Simulation summary

Q: What does r2SCAN give for N interstitial near the Si4O5N2–Si(001) interface (1.5 Å into the Si from interface 2, bonded to 3 Si when charged +1 and to 2 Si when charged -1, Fermi level set to the Si valence-band maximum, relative to N2 molecules) (remark: one site in one model; includes a wider rearrangement of the stack; the defect moves or rebonds away from this site; not checked against measurements)?
A: The formation energy of the +1 charge state is -0.46 eV.

Task: estimate the r2SCAN result for an O vacancy near the interface of amorphous Y2O3 on amorphous SiO2 (5.3 Å into the amorphous Y2O3 from interface 1, at a site bonded to 3 Y, Fermi level at the VBM of amorphous Y2O3, against O2 molecules) (remark: one site in one model; not checked against measurements).
Answer: formation energy of the +1 charge state 3.11 eV and formation energy of the 0 charge state 6.52 eV

Q: What does r2SCAN+rVV10//rev-vdW-DF2 give for SiClI adsorbed on Co/Si-terminated CoSi2(110) (remark: the same calculation in rev-vdW-DF2 missed its lab check)?
A: The E_f (vs. HCl(g), SiH4(g), HI(g), H2(g)) is -2.79 eV.

Q: What does r2SCAN+rVV10//rev-vdW-DF2 give for Zr(cyclo[CCHCHCHCH])(CH3)2Cp adsorbed on Al-terminated D023-ZrAl3(110) (remark: the same calculation in rev-vdW-DF2 missed its lab check)?
A: The formation energy referenced to solid Zr and gas-phase CH4 and H2 is 11.26 eV.

Task: estimate the r2SCAN result for an N vacancy near the SiO2/Al0.25Ga0.75N interface, polar faces of Al0.25Ga0.75N (0.7 Å into the Al0.25Ga0.75N from interface 2, the N face, (000-1), of Al0.25Ga0.75N against SiO2, at a site bonded to 1 Al + 2 Ga + 1 Si, Fermi level at the VBM of Al0.25Ga0.75N, against N2 molecules) (remark: one site in one model; the defect moves or rebonds away from this site; includes a wider rearrangement of the stack; its rebonding leaves an atom further out short of a bond; not checked against measurements).
Answer: formation energy of the +2 charge state 0.36 eV

Q: What does HSE06 give for substitutional N at the C site near the interface between SiO2 and the polar faces of 4H-SiC (6.4 Å into the 4H-SiC from interface 1, the Si face, (0001), of 4H-SiC against SiO2, at a site bonded to 4 Si, Fermi level at the VBM of 4H-SiC, against N2 molecules and graphite) (remark: one site in one model; not checked against measurements)?
A: The formation energy of the +1 charge state is -2.56 eV.

Q: What does RPBE//rev-vdW-DF2 give for Al(CH3CH(CH2)CH3)(dmap) adsorbed on Al/Cu-terminated θ-CuAl2(101) (dmap: 1-dimethylamino-2-propoxide) (remark: the same calculation in rev-vdW-DF2 missed its lab check)?
A: The formation energy w.r.t. Al(s) + CH4(g) + H2O(g) + NH3(g) + H2(g) is 7.42 eV.

Q: What does HSE06 give for missing O atom near the interface of amorphous ZrO2 with amorphous Al2O3 (a-ZrO2, 0.6 Å from interface 1, 3-Zr-bonded site, EF at a-ZrO2 VBM, chemical potential from the O2 molecule) (remark: one site in one model; not converged with the cell's size; a lower structure may be missing; not checked against measurements)?
A: The formation energy of the +2 charge state is -2.32 eV.

Q: What does r2SCAN give for O vacancy in amorphous In–Ga–Mg–O with a cation ratio In:Ga:Mg of 1:1:1 (site average, EF at the conduction-band edge, referenced to ½O2) (remark: a learned potential made the glass; not checked against measurements; at some sites another trap is over 1 eV lower)?
A: The energy required to form the defect in charge state 0 is 3.89 eV.

Task: estimate the RPBE//rev-vdW-DF2 result for CH2OH adsorbed on Ru(0001) precovered with 3.1 Me-amd per nm² (1.59 nm² cell, Me-amd: N,N'-dimethylacetamidinate) (remark: the same calculation in rev-vdW-DF2 missed its lab check on clean surfaces).
Answer: formation energy relative to CH4(g), H2O(g) and H2(g) 2.72 eV

Q: What does HISS give for interstitial oxygen in amorphous indium gallium zinc oxide (In:Ga:Zn = 1:2:1) (at a site where it rests at charge 0 as a peroxide ion, with O bonded to In at 2.11 Å, In at 2.21 Å, and O bonded to Zn at 2.03 Å, Zn at 2.21 Å, In at 2.25 Å, Fermi level at the conduction band minimum, against ½O2) (remark: a learned potential made the glass; not checked against measurements, and a related check on crystals missed; a single hole may be bound too weakly; one site in one model)?
A: The energy required to form the defect in charge state -1 is 0.09 eV.

Task: estimate the r2SCAN+rVV10//rev-vdW-DF2 result for NH2NH on the (110) surface of molybdenum precovered with 6.2 iodine atoms per nm² (lateral cell area: 1.12 nm²) (remark: the same calculation in rev-vdW-DF2 missed its lab check on clean surfaces).
Answer: formation energy ΔEf with respect to gaseous NH3 and H2 0.49 eV and ΔE_ads relative to the clean surface (positive = weaker adsorption) 0.84 eV

Q: What does optB88-vdW//rev-vdW-DF2 give for SiHCl2 on IrSi(011) (axes b < a < c), Si termination, precovered with 7.6 Si per nm² (lateral cell area: 1.57 nm²) (remark: the same calculation in rev-vdW-DF2 missed its lab check on clean surfaces; a pose with a barely broken bond is lower; an adsorbed state may be short-lived)?
A: The formation energy relative to HCl(g), SiH4(g) and H2(g) is -2.61 eV and the ΔE_ads relative to the clean surface (positive = weaker adsorption) is 0.61 eV.

Task: estimate the HSE06 result for interstitial H near the interface of pseudomorphic Al0.25Ga0.75As on GaAs(001) (0.1 Å into the GaAs from interface 1, bonded to 1 As + 1 Ga at charge +1, bonded to 1 Ga at charge -1, Fermi level at the VBM of GaAs, against H2 molecules) (remark: one site in one model; not checked against measurements).
Answer: formation energy of the +1 charge state 0.82 eV, formation energy of the 0 charge state 2.04 eV and formation energy of the -1 charge state 2.41 eV

Task: estimate the r2SCAN result for an interstitial H defect in the near-interface region of a HfO2/SiO2/Si0.5Ge0.5(001) stack with the Si0.5Ge0.5 strained to match Si (1.3 Å into the amorphous SiO2 from interface 1, the upper (001) face of Si0.5Ge0.5 against SiO2, bonded to 1 Si at charge +1, bonded to 1 Si at charge -1, Fermi level at the VBM of Si0.5Ge0.5, against H2 molecules) (remark: one site in one model; its rebonding leaves an atom further out short of a bond; not checked against measurements).
Answer: formation energy of the 0 charge state 0.82 eV

Task: estimate the rev-vdW-DF2 result for CH2NCH* on Al/Cu-terminated η2-CuAl(001), Miller indices in the b < c < a setting (remark: this method missed its lab check).
Answer: formation energy relative to CH4(g), NH3(g) and H2(g) 2.19 eV